Simulation summary

rev-vdW-DF2//r2SCAN+rVV10 predicts that the reaction [C6H5FN]* + HfCl4 → Cl* + [C6H5FN]HfCl3 at a full inhibitor layer of FC6H4NH2 (bound by FC6H4NH2 → C6H5NF* + ½ H2; 5.4 per nm²), less one molecule per cell, on bare Cu(111) slab (1.48 nm² cell) (remark: not checked against measurements; a lower path may exist; from a constrained structure, not a true saddle; the top may be a constrained point on the way into the layer) has an apparent barrier (transition state vs. separated reactants) of 1.18 eV.
optB88-vdW//r2SCAN+rVV10 gives the reaction MoOF4 → MoF4* + O* at a full inhibitor layer of butanethiol (bound by BuSH → C4H9S* + ½ H2; 6.1 per nm²), less one molecule per cell, on bare W(110) slab (1.48 nm² cell) (remark: not checked against measurements; the reference layer relaxed to a lower form; the top may be a constrained point on the way into the layer) an apparent barrier (transition state vs. separated reactants) of -1.42 eV and an inhibitor-induced shift in transition-state energy (inhibited minus uninhibited surface, each at its best site) of 2.21 eV.
ωB97M-V//r2SCAN+rVV10 gives the reaction HfCl4 → HfCl3* + Cl* at a full inhibitor layer of imidazole (bound by imidazole + OH* → C3H3N2* + H2O; 3.3 per nm²) on amorphous HfO2 with 6.7 OH per nm² (1.19 nm² cell) (remark: not checked against measurements; from a constrained structure, not a true saddle; one patch of a glass that a learned potential made) an apparent barrier (transition state vs. separated reactants) of -1.76 eV, an ETS − EIS, with the adsorbed state as initial state (IS) of 0.57 eV and an inhibitor-induced shift in transition-state energy (inhibited minus uninhibited surface, each at its best site) of 0.79 eV.
r2SCAN+rVV10 gives the reaction [C2H6N]* + Ru(EtCp)2 → EtCp* + [C2H6N]Ru(EtCp) (Ru(EtCp)2 = bis(ethylcyclopentadienyl)ruthenium) at a full inhibitor layer of (dimethylamino)trimethylsilane (bound by SiMe3(NMe2) → SiC3H9* + C2H6N*; 1.1 per nm²) on Mo(110), with half a layer of O in threefold hollows (2×1) (1.82 nm² cell) (remark: not checked against measurements; a structure isn't fully relaxed; from a constrained structure, not a true saddle; the products lie above the transition state) an apparent barrier (transition state vs. separated reactants) of 2.39 eV.
r2SCAN+rVV10 gives the reaction O-H* + Hf(NMe2)4 → O-Hf(NMe2)3* + HNMe2 (Hf(NMe2)4 = tetrakis(dimethylamido)hafnium) at a full inhibitor layer of butanethiol (bound by BuSH + OH* → C4H9S* + H2O; 5.8 per nm²) on hydroxylated hexagonal La2O3(0001) (10.0 OH/nm²) (1.20 nm² cell) (remark: not checked against measurements; from a constrained structure, not a true saddle; the slab has a lower form; the surface has many forms, and lower ones may exist) an apparent barrier (transition state vs. separated reactants) of 10.18 eV, an ETS − EIS, with the adsorbed state as initial state (IS) of 10.81 eV and an inhibitor-induced shift in transition-state energy (inhibited minus uninhibited surface, each at its best site) of 11.91 eV.
r2SCAN+rVV10 predicts that the reaction Ru(EtCp)2 → C14H17Ru* + H* (by C-H scission, on the surface's metal atoms; Ru(EtCp)2 = bis(ethylcyclopentadienyl)ruthenium) at a full inhibitor layer of butanoic acid (bound by nPrCOOH → C4H7O2* + ½ H2; 5.6 per nm²) on bare TiN(100) slab (1.78 nm² cell) (remark: not checked against measurements; from a constrained structure, not a true saddle) has an apparent barrier (transition state vs. separated reactants) of 4.15 eV, an ETS − EIS, with the adsorbed state as initial state (IS) of 4.77 eV and an inhibitor-induced shift in transition-state energy (inhibited minus uninhibited surface, each at its best site) of 3.82 eV.
optB88-vdW//r2SCAN+rVV10 predicts that the reaction O-H* + MoO2Cl2 → O-MoO2Cl* + HCl at a full inhibitor layer of acetic acid (bound by AcOH + OH* → C2H3O2* + H2O; 4.1 per nm²), less one molecule per cell, on amorphous MoO3 with an OH density of 4.1 nm⁻², as a model of native Mo oxide (1.46 nm² cell) (remark: not checked against measurements; a structure isn't fully relaxed; from a constrained structure, not a true saddle; one patch of a glass that a learned potential made; the reference layer relaxed to a lower form) has an apparent barrier (transition state vs. separated reactants) of -0.29 eV, an ETS − EIS, with the adsorbed state as initial state (IS) of 0.39 eV and an inhibitor-induced shift in transition-state energy (inhibited minus uninhibited surface, each at its best site) of -0.29 eV.
optB88-vdW//r2SCAN+rVV10 gives the reaction Si-H* + MoOCl4 → Si-Cl* + MoHOCl3 on (2×1)-reconstructed Si0.5Ge0.5(100) with each dimer atom capped by one H (1.22 nm² cell) (remark: r2SCAN+rVV10 missed its lab check on barriers; a higher saddle may lie on the way; a lower path may exist; one random arrangement of the alloy) an apparent barrier (transition state vs. separated reactants) of -0.09 eV.
r2SCAN+rVV10 predicts that the reaction [C2H3O2]* + Ru(acac)2(CO)2 → [C2H3O2]Ru(acac)2(CO)* + CO (Ru(acac)2(CO)2 = bis(acetylacetonato)dicarbonylruthenium) at a full inhibitor layer of acetic acid (bound by AcOH + OH* → C2H3O2* + H2O; 0.7 per nm²) on methylated amorphous SiO2 (a model of SiOCH), with 2.8 Si-CH3 and 1.4 OH per nm² (1.45 nm² cell) (remark: not checked against measurements; one patch of a glass that a learned potential made; the slab may have a lower form) has an apparent barrier (transition state vs. separated reactants) of 1.96 eV, a ΔEr for forming the adsorbed products from the non-interacting reactants of 0.83 eV and a ΔEr for non-interacting reactants going to non-interacting products of 1.04 eV.
optB88-vdW//r2SCAN+rVV10 gives the reaction Co(CO)3(NO) → Co(CO)2(NO)* + CO* at a full inhibitor layer of (dimethylamino)trimethylsilane (bound by SiMe3(NMe2) → SiC5H14N* + ½ H2; 1.9 per nm²) on bare Ru(0001) slab (1.57 nm² cell) (remark: not checked against measurements; the inhibitors move aside, over an unknown barrier; the top may be a constrained point on the way into the layer) an apparent barrier (transition state vs. separated reactants) of -0.02 eV and an inhibitor-induced shift in transition-state energy (inhibited minus uninhibited surface, each at its best site) of 3.26 eV.
rev-vdW-DF2//r2SCAN+rVV10 predicts that the reaction MoO2(acac)2 → C10H13MoO6* + H* (by C-H scission, on the surface's metal atoms; MoO2(acac)2 = bis(acetylacetonato)dioxomolybdenum) on clean distorted cubic-phase TaN(100) (1.54 nm² cell) (remark: r2SCAN+rVV10 missed its lab check on barriers; a structure isn't fully relaxed; crowded by its periodic images; its electronic state is in doubt; other bonds change too; the ideal slab's distortion is peculiar to this cell) has an apparent barrier (transition state vs. separated reactants) of -6.61 eV.
optB88-vdW//r2SCAN+rVV10 predicts that the reaction Ru(tmm)(CO)3 → Ru(tmm)(CO)2* + CO* (Ru(tmm)(CO)3 = tricarbonyl(trimethylenemethane)ruthenium) at a full inhibitor layer of (dimethylamino)trimethylsilane (bound by SiMe3(NMe2) → SiC5H14N* + H*; 2.7 per nm²), less one molecule per cell, on clean CoSi2(111) surface with Si-Co-Si trilayer termination (1.10 nm² cell) (remark: not checked against measurements; the top may be a constrained point on the way into the layer) has an apparent barrier (transition state vs. separated reactants) of 0.43 eV and an inhibitor-induced shift in transition-state energy (inhibited minus uninhibited surface, each at its best site) of 1.83 eV.
ωB97M-V//r2SCAN+rVV10 gives the reaction N-H* + Ru(EtCp)2 → N-Ru(EtCp)* + EtCpH (Ru(EtCp)2 = bis(ethylcyclopentadienyl)ruthenium) at a full inhibitor layer of pinacolborane (bound by HBpin + H* → BC6H12O2* + H2; 1.7 per nm²), less one molecule per cell, on amorphous Si3N4 with 4.3 NH2 and 4.3 NH per nm² (1.16 nm² cell) (remark: not checked against measurements; its edge-sharing tetrahedra may be unusually reactive; one patch of a glass that a learned potential made; the slab has a lower form) an apparent barrier (transition state vs. separated reactants) of 1.61 eV, an ETS − EIS, with the adsorbed state as initial state (IS) of 2.91 eV, an inhibitor-induced shift in transition-state energy (inhibited minus uninhibited surface, each at its best site) of -0.38 eV, a ΔEr for forming the adsorbed products from the non-interacting reactants of 1.13 eV and a ΔEr for non-interacting reactants going to non-interacting products of 2.08 eV.
optB88-vdW//r2SCAN+rVV10 gives the reaction O-H* + WCl5 → O-WCl4* + HCl at a full inhibitor layer of bis(dimethylamino)dimethylsilane (bound by SiMe2(NMe2)2 + H* → SiC4H12N* + C2H7N; 1.8 per nm²) on a-Al2O3 with a surface OH coverage of 7.2 per nm² (1.11 nm² cell) (remark: not checked against measurements; one patch of a glass that a learned potential made; the slab has a lower form; the top may be a constrained point on the way into the layer) an apparent barrier (transition state vs. separated reactants) of -0.48 eV and an inhibitor-induced shift in transition-state energy (inhibited minus uninhibited surface, each at its best site) of 0.92 eV.
optB88-vdW//r2SCAN+rVV10 gives the reaction MoO2Cl2 → MoO2Cl* + Cl* at a full inhibitor layer of pyridine (bound by pyridine → C5H4N* + ½ H2; 4.2 per nm²), less one molecule per cell, on bare Pt(111) slab (1.67 nm² cell) (remark: not checked against measurements) an apparent barrier (transition state vs. separated reactants) of -1.34 eV, an ETS − EIS, with the adsorbed state as initial state (IS) of 0.06 eV, an inhibitor-induced shift in transition-state energy (inhibited minus uninhibited surface, each at its best site) of -0.23 eV and a ΔEr for forming the adsorbed products from the non-interacting reactants of -1.37 eV.
rev-vdW-DF2//r2SCAN+rVV10 gives the reaction Hf(NMe2)4 → C8H23HfN4* + H* (by C-H scission; Hf(NMe2)4 = tetrakis(dimethylamido)hafnium) at a full inhibitor layer of butanethiol (bound by BuSH → C4H9S* + ½ H2; 6.5 per nm²), less one molecule per cell, on bare NiAl(110) slab (0.92 nm² cell) (remark: not checked against measurements; a lower path may exist; a surface atom is drawn up, over an unknown barrier; from a constrained structure, not a true saddle; the reference layer relaxed to a lower form) an apparent barrier (transition state vs. separated reactants) of 3.94 eV, an ETS − EIS, with the adsorbed state as initial state (IS) of 4.68 eV and an inhibitor-induced shift in transition-state energy (inhibited minus uninhibited surface, each at its best site) of 5.07 eV.